h-boron nitride, point defect Be_B, at the measured lattice, charge 0, spin 1/2, about C2v symmetry, nucleus: B with 3 N at 1.41 to 1.47 Å, 3.95 Å from the atom with the most spin, mean of 2 alike by r2SCAN on HSE06 geometries -> e²qQ/h for ¹¹B 3.74 MHz, site spin magnetisation (Voronoi-cell integration) -0.006 electrons
hydroxylated m-ZrO2(-111) slab with 4.5 bridge-bonded OH per nm² of surface, N atom (bonded to 2 C and Si, and to Zr of the surface) of intact adsorbed SiH2(NEt2)2, adsorption density 0.75 nm⁻² by HSE06 ΔSCF on r2SCAN+rVV10 geometries (remark: not checked against measurements; a bond of the surface opens) -> N 1s CLS relative to N bonded to 2 C and one Si in free bis(diethylamino)silane -0.41 eV
3C-SiC (F-43m), Cr on Si's site, net spin 1 μB at charge +1 and 2 μB at charge 0 by HSE (remark: such values missed their lab check) -> relaxation energy in charge state +1, from the equilibrium geometry of charge state 0 0.33 eV, Huang-Rhys parameter for charge state +1, from the relaxed geometry of charge state 0 3.8, effective phonon energy ħΩ in charge state +1, along the +1/0 configuration coordinate 81 meV, relaxation energy in charge state 0, from the equilibrium geometry of charge state +1 0.35 eV, Huang-Rhys parameter for charge state 0, from the relaxed geometry of charge state +1 4.0, effective phonon energy ħΩ in charge state 0, along the +1/0 configuration coordinate 81 meV
hexagonal tungsten monocarbide (WC) (P-6m2, hexagonal), WC structure, under 4 GPa hydrostatic compression by RPBE -> a-axis lattice constant 2.922 Å, unit-cell parameter c 2.849 Å [experiment: WC (hexagonal, P-6m2) at ambient pressure: a = 2.9, c = 2.8 Å]
RhCl(CO)2(ads) → Rh(CO)2(ads) + Cl(ads) on Rh(211) at a Si precoverage of 3.7 nm⁻², surface cell area 1.07 nm² by harmonic transition-state theory on rev-vdW-DF2 (remark: this method missed its lab check on clean surfaces' barriers; a bond is so stretched that an adsorbate may be little more than its pieces; a ligand is bound by another atom than usual; an adsorbed state may be short-lived; it may split as it lands; no saddle, as the path falls straight to the products; may be too fast, as any rise to the separated fragments isn't counted) -> log10(kf/s⁻¹) at 200 °C 12.3, log10(kf/s⁻¹) at 300 °C 12.2, log10(kf/s⁻¹) at 400 °C 12.2
reconstructed bare monoclinic HfO2(001) with O then replaced by 2 F at 2.8 per nm², recoil ejection of HfF3 from the surface, whole-group outward normal kick of HfF3 (shared ligands counted), surface bonds 4 Hf-O + 3 F-Hf, Hf depth 1.60 Å below the highest atom, 1.06 nm² cell at 0 K by HSE06 on r2SCAN geometries (remark: not checked against measurements) -> unrelaxed removal energy of neutral HfF3 (all atoms fixed) 16.13 eV
Ge(100)-(2×1) surface with one OH and one H per dimer (all OH on the same side of the dimer row), etch step (*Ge)2(*GeH)Ge(OH) + H2O(g) → (*Ge)(*GeH)Ge(OH)2 + *GeH (H2O breaking the Ge-Ge back bond), at the Ge initially bonded to O at 1.80 Å and to Ge at 2.44, 2.45 and 2.52 Å, breaking its 2.45 Å bond, 1.28 nm² cell by RPBE//r2SCAN+rVV10 (remark: not checked against measurements) -> energy of adsorption before reaction (negative = favourable) -0.29 eV, ΔE (separated reactants → product) 0.70 eV
low-cristobalite SiO2 (101) facet terminated by single silanols at 4.9/nm², surface O atom (bonded to Si, and to Si of the adsorbate; level with the adsorbate-free surface's top heavy atom) beside the adsorbed product of the step O-SiH2I* + O3 → O-SiHI(OOOH)* (earlier: SiH2I2 binds at O-H and loses I as HI), adsorption density 0.61 nm⁻² by r2SCAN on r2SCAN+rVV10 geometries (remark: the product may have lower forms) -> Bader charge on O in the ground state -1.63 e, final-state partial charge on O from Bader analysis, including the charge of the core hole -0.92 e
gaseous AlBr3(C2H4), name: tribromo(ethylene)aluminium by binary-encounter-Bethe (BEB) theory on G0W0 levels//ωB97X-D3(BJ) (remark: not checked against measurements) -> total electron-impact ionization cross section at 12 eV 1.00 Å², total electron-impact ionization cross section at 15 eV 4.31 Å², total electron-impact ionization cross section at 20 eV 9.56 Å², total electron-impact ionization cross section at 30 eV 16.1 Å², total electron-impact ionization cross section at 50 eV 20.5 Å², total electron-impact ionization cross section at 70 eV 20.8 Å²
(Mg, W) co-doped BaZrO3 perovskite (1 Mg and 1 W on Zr sites per 8 f.u.), lowest-energy arrangement identified, zero stress, space group C2/m by HSE06 on r2SCAN+rVV10 geometries (remark: not checked against measurements; its symmetry isn't settled) -> calculated band gap 3.29 eV
the reaction AlCl3* + CuCl* → AlCl4* + Cu* on Al/Cu-terminated η2-CuAl(001) (axes b < c < a) by harmonic transition-state theory on optB88-vdW//rev-vdW-DF2 (remark: the same calculation in rev-vdW-DF2 missed its lab check on barriers; only an estimate, as no saddle converged; further bonds break past the saddle) -> log10 of the site-normalized forward rate constant in s⁻¹ at unit coverages, 200 °C 6.5, log10 of the site-normalized forward rate constant in s⁻¹ at unit coverages, 300 °C 7.6, log10 of the site-normalized forward rate constant in s⁻¹ at unit coverages, 400 °C 8.3, 300 °C reverse rate constant per site at unit coverages, log10(k/s⁻¹) 12.2
clean AlAs(001)-c(4×4)β, reaction GaCl3(g) → GaCl2* + Cl* (dissociative adsorption) at the two atoms of one dimer (bare As and bare As), the dimer is the middle one of its block, 1.28 nm² cell by transition-state theory on RPBE//r2SCAN+rVV10 (remark: r2SCAN+rVV10 missed its lab check on barriers) -> log_10 r for barrier crossing from the gas phase (r in s⁻¹ per unoccupied site, p = 1 Torr, T = 400 °C) -10.4, log_10 r for barrier crossing from the gas phase (r in s⁻¹ per unoccupied site, p = 1 Torr, T = 550 °C) -8.1, log_10 r for barrier crossing from the gas phase (r in s⁻¹ per unoccupied site, p = 1 Torr, T = 700 °C) -6.5